the reaction cyclo[CH(O)CH2CH2CHCHCH2CH2CH]* → cod* + O* on Ir(100), cod: 1,5-cyclooctadiene | rev-vdW-DF2 | O-C distance in the transition state (breaking bond): 2.08 Å | magnitude of the transition state's imaginary frequency (rigid slab): 318 cm-1 | net Bader charge on the adsorbate in the transition state: -0.68 e | zero-point correction to the forward barrier: -0.07 eV
additional lithium atom in the amorphous TeO2 matrix, EF halfway between the valence and conduction band edges | r2SCAN meta-GGA (remark: not checked against measurements; a learned potential made the glass) | most stable charge state: 1 e
the aqueous conversion of [Sn(NO3)(OH)(H2O)] (roughly pyramidal, with the ion at the apex, singlet, ligand bound by 2 O) to [Sn(NO3)(OH)(H2O)3] (square pyramidal, singlet, ligand bound by 1 O), balanced by liquid water; ligand, in any protonation state: nitrate | r2SCAN-D4/SMD//B3LYP-D4 with no outer waters (remark: not checked against measurements) | standard Gibbs energy change at 25 °C: 18.4 kJ/mol
amorphous Ga-Zn oxide (Ga:Zn = 2:1), H atom (neighbours Ga at 1.59 Å (which has 3 O), Ga at 1.99 Å (4 O); nearest O at 2.59 and 2.62 Å) at an O vacancy holding one H (charge +1; as H on metal; the missing O was bonded to 2 Ga and 1 Zn; nearest metals Ga at 1.6 Å, Zn at 2.4 Å, Ga at 2.4 Å, Ga at 3.1 Å and Ga at 3.1 Å) | r2SCAN meta-GGA (remark: such values missed their lab check, which had only other elements; a learned potential made the glass) | quadrupole coupling C_Q of ²H: 0.073 MHz | field-gradient asymmetry η: 0.26
the reaction AlH3(N(CH3)3)* → AlH2(N(CH3)3)* + H* on Al/Sc-terminated Al3Sc(111) precovered with 5.2 I per nm², 1.16 nm² cell | rev-vdW-DF2 | Al-H distance in the transition state (breaking bond): 2.05 Å | magnitude of the transition state's imaginary frequency (rigid slab): 222 cm-1 | net Bader charge on the adsorbate in the transition state: -0.30 e | zero-point correction to the forward barrier: -0.02 eV
the reaction CH3OH* → CH2OH* + H* on Mo(321) precovered with 2.7 CH2CHCH2 per nm², 1.11 nm² cell | rev-vdW-DF2 (remark: this method missed its lab check on clean surfaces' barriers; the layer rearranges into a higher form than its reference, and a lower one may exist) | activation barrier from the adsorbed reactant: 0.69 eV | reverse activation barrier from the separately adsorbed products: 1.25 eV | energy of the transition state less that on the clean surface, both relative to the gas: 0.32 eV
orthorhombic TiSi2 (Fddd), random substitution of silicon by argon, concentration 9% on the silicon sublattice, 6.2 per 100 sites overall | GGA-PBEsol (remark: many defects may have changed form on relaxing) | root-mean-square displacement of the atoms from their lattice sites: 0.21 Å | largest principal strain against the perfect crystal at equal volume (in any cell, uncertain by up to 2 points): 0.5 %
a-SiO2 after densification, reaction Si-O + H2 → Si-H + H-O of one molecule with one Si-O bond, breaking one 1.65 Å bond, chosen for its low saddle-point energy, between an attacked Si with 4 O ligands and a leaving O linking 2 Si at an angle of 124° | PBE0-D3(BJ) on r2SCAN+rVV10 geometries (remark: the glass is a bond-switching model) | theoretical gap of the cell at Γ (before the molecule comes): 8.19 eV | theoretical gap of the cell at Γ (with the molecule beside it, before it reacts): 8.25 eV | theoretical gap of the cell at Γ (at the transition state): 7.77 eV | theoretical gap of the cell at Γ (in the product): 7.90 eV
the gas-phase dissociation NbF4(OiPr) → NbF3(OiPr) + F | r2SCAN-D4//ωB97X-D3(BJ) (remark: not checked against measurements) | bond dissociation energy at 0 K: 5.58 eV
wet-chemical oxidation of the Si-H bond in SiH(OH)2-H with aqueous PAA (peracetic acid), stepwise oxidation mechanism, 3 additional explicit waters, etchant concentration 1 mol/L | PBE0-D3(BJ)/SMD//B3LYP-D4 (remark: this method missed its lab check) | Gibbs energy barrier at 25 °C (largest rise from the reactants or any minimum reached first): 78.5 kJ/mol | log10 of the Eyring rate per bond in s⁻¹ (25 °C, 1 mol/L of etchant): -1.0
coherent epitaxial Si0.5Ge0.5 film on Si(001), Si atom (bonded to 2 Si at 2.37 to 2.50 Å and 1 Ge at 2.42 Å; 2.0 Å from the defect's centre; 2.1 Å into the Si0.5Ge0.5 from the interface) at a Ge vacancy (charge -1; spin moment 1 μB; 3.5 Å into the Si0.5Ge0.5 from the interface) in a stack | HSE06 ΔSCF (remark: atoms' shifts narrowly missed their lab check; one small model of the interface; the mean of any spin-split line; includes a move of the unpaired electrons, which photoemission may not show; the frozen core made Si's shifts 12% too large in test molecules) | core-level Si 2p binding-energy shift (relative to the mean line inside the Si0.5Ge0.5 without the defect): -0.10 eV
wurtzite AlN with Mg on 25% of the cation sites and Zr on 25% of the cation sites, with the dopants confined to every second basal plane, stress-free, Al24Mg12Zr12N48 cell, single domain | HSE06 hybrid DFT (remark: not checked against measurements) | piezoelectric constant e33: 2.14 C/m² | piezoelectric constant e31: -0.54 C/m² | piezoelectric constant e15: -0.38 C/m² | piezoelectric constant e31,f of a clamped film: -1.85 C/m²
gaseous Al(CH2SiMe3)Cl2, name: dichloro(trimethylsilylmethyl)aluminium | binary-encounter-Bethe (BEB) theory on Hartree-Fock orbitals with an ωB97M-V threshold (remark: this method missed its lab check) | peak total electron-impact ionization cross section: 22.7 Å²
initially bare α-MoO3(010), after adsorbing 3.1 HBr per nm², reaction HBr(g) → HBr(surface, split or whole), 1.29 nm² cell | r2SCAN+rVV10 (remark: not checked against measurements; a rebuilt layer, which a real surface needn't reach; the slab may be too thin) | mean reaction energy (from zero up to this coverage): -0.43 eV | mean reaction energy (from 1.5 per nm² up to this coverage): -0.63 eV
amorphous indium-gallium oxide (2:1 In:Ga), O atom (bonded to 2 In and 1 Ga; 3.74 Å from the defect) at interstitial H (charge +1; as a hydroxyl; nearest metals In at 2.5 Å, In at 2.6 Å, In at 2.8 Å, Ga at 2.8 Å and In at 3.1 Å) | r2SCAN meta-GGA (remark: such values missed their lab check; a learned potential made the glass) | quadrupole coupling C_Q of ¹⁷O: 5.12 MHz | field-gradient asymmetry η: 0.60
aqueous-phase rupture of the Sn–O linkage in Sn(OH)3-OSn(OH)3, a cluster mimicking SnO2, by a pair of HF molecules, 3 extra explicit H2O, [preassociated etchant] = 1 M, via initial coordination of the entering group to the metal | PBE0-D3(BJ)/SMD//B3LYP-D4 (remark: this method missed its lab check; includes the metal's uptake of water; the metal may hold too few waters; forms with a further bridge, which can be much lower, were left out) | Gibbs energy of the second transition state relative to the separated reactants (Sn-F forms and H transfer, 25 °C): -81.8 kJ/mol
HfZrO4 (Pc), Sc on Hf's site next to Y on Hf's site, polar orthorhombic phase, Hf and Zr in alternate (001) planes, charge -1, spin 1/2, about C1 symmetry, nucleus: O with 1 Sc at 2.05 Å, 1 Zr at 2.14 Å, 1 O at 2.33 Å and 1 Y at 2.43 Å, with the most spin | HSE06 hybrid DFT (remark: this charge is never the stable one) | net p spin on the atom (in its PAW sphere): 0.464 electrons
zinc-blende GaAs (F-43m), Ti on Ga's site, charge -1, spin 1, about Td symmetry, nucleus: Ti with 4 As at 2.54 Å, part of the defect and with the most spin | HSE06 hybrid DFT (remark: transition-metal guests' couplings missed their lab check; the orbital term is left out, and may be large) | axial ⁴⁷Ti hyperfine coupling b (A∥ = a + 2b): 0.00 MHz
clean a-Al2O3 slab, Cl atom (bonded to Al of the surface) of reacted SiMe3Cl (split into C3H9Si (on O) and Cl (on Al)), coverage 0.90 × 10¹⁴ cm⁻² | r2SCAN ΔSCF on r2SCAN+rVV10 geometries (remark: not checked against measurements; one small patch, and a learned potential made the glass; other products may be lower) | core-level Cl 2p3/2 binding-energy shift (relative to Cl bonded to Si in gaseous SiMe3Cl): -0.91 eV | initial-state part of the Cl 2p3/2 shift (relative to Cl bonded to Si in gaseous SiMe3Cl): -0.11 eV | final-state (screening) part of the Cl 2p3/2 shift (relative to Cl bonded to Si in gaseous SiMe3Cl): -0.80 eV
metal–ferroelectric–metal stack (P4mm PbZr0.5Ti0.5O3 (001) film, IrAl (001) electrodes with Ir termination, short-circuited), 16 cation planes thick, ending in (Zr,Ti)O2 below and PbO above, ordered alloy, CsCl-type IrAl strained to fit the film, abrupt single-domain model, polarized away from the top interface | LDA on r2SCAN+rVV10 geometries (remark: not checked against measurements; the electrode is strained by up to 5.7%; carriers spilled into the film in r2SCAN+rVV10, so barriers and fields reflect a pinned band edge, not the interface) | out-of-plane electric field in the film (negative if it opposes the polarization): -4.4 MV/cm
monoclinic HfO2 (P21/c), F on O's site next to Zr on Hf's site, charge 0, spin 1/2, on the O site with 3 Hf at a mean 2.08 Å, about C1 symmetry, nucleus: Hf with 7 O at 2.04 to 2.25 Å, 5.79 Å from the atom with the most spin | r2SCAN on HSE06 geometries (remark: hardly checked against measurements for such a metal; the isotropic part lacks core polarization) | isotropic ¹⁷⁷Hf hyperfine coupling a: 5.35 MHz | axial ¹⁷⁷Hf hyperfine coupling b (A∥ = a + 2b): -0.20 MHz
rhombohedral LaAlO3 (R-3c), Ca-on-La substitution, lowest-energy configuration for each charge state | HSEsol (remark: rough, as the host's stress is far from linear; the supercell may bias an open shell's anisotropy; not checked against measurements) | slope of the formation energy with tensile biaxial strain in the (001) plane (charge 0): 37 meV/% | slope of the formation energy with tensile strain under uniaxial stress along [100] (charge 0, minimum over orientations): -54 meV/% | slope of the formation energy with tensile strain under uniaxial stress along [100] (charge 0, maximum over orientations): 42 meV/%
monoclinic ZrO2 (P2_1/c), Rh-on-Zr substitution, charge +1, spin 1, about C1 symmetry, nucleus: Zr with 7 O at 2.03 to 2.32 Å, 3.45 Å from the atom with the most spin | HSE06 hybrid DFT | net spin on the atom (in its Voronoi cell): 0.001 electrons | net s spin on the atom (in its PAW sphere): 0.001 electrons | net p spin on the atom (in its PAW sphere): 0.001 electrons | net d spin on the atom (in its PAW sphere): -0.001 electrons
amorphous In-Ga-Zn oxide (In:Ga:Zn = 1:4:1), O atom (bonded to 2 Ga and 1 Zn; 2.62 Å from the defect) at an O vacancy holding two H (charge 0; as two H on metals; the missing O was bonded to 2 Ga and 1 Zn; nearest metals Ga at 1.8 Å, Ga at 2.4 Å, Zn at 2.6 Å, Ga at 3.0 Å and Ga at 3.6 Å) | HSE06 on r2SCAN geometries (remark: such values missed their lab check; a learned potential made the glass; includes a lasting rearrangement of the glass) | quadrupole coupling C_Q of ¹⁷O: 5.73 MHz